Calculated properties

Task: estimate the r2SCAN result for HoCo3B2 [P6/mmm].
Answer: states at the Fermi level per eV per atom of its element (Ho 5d) 0.19, states at the Fermi level per eV per atom of its element (Co 3d) 0.40 and states at the Fermi level per eV per atom of its element (B 2p) 0.18

Q: What does r2SCAN give for Ti10AuSn6 [P-31m]?
A: The states at the Fermi level per eV per atom of its element (Ti 3d) is 0.83, the states at the Fermi level per eV per atom of its element (Au 5d) is 0.089, the states at the Fermi level per eV per atom of its element (Sn 5s) is 0.005 and the states at the Fermi level per eV per atom of its element (Sn 5p) is 0.064.

Q: What does r2SCAN give for Zr2Ir5Si3 [Cmc21]?
A: The states at the Fermi level per eV per atom of its element (Zr 4d) is 0.44, the states at the Fermi level per eV per atom of its element (Ir 5d) is 0.41 and the states at the Fermi level per eV per atom of its element (Si 3p) is 0.11.

Q: What does r2SCAN give for HoCuGe [P63mc]?
A: The states at the Fermi level per eV per atom of its element (Ho 5d) is 0.24, the states at the Fermi level per eV per atom of its element (Cu 3d) is 0.052, the states at the Fermi level per eV per atom of its element (Ge 4s) is 0.003 and the states at the Fermi level per eV per atom of its element (Ge 4p) is 0.074.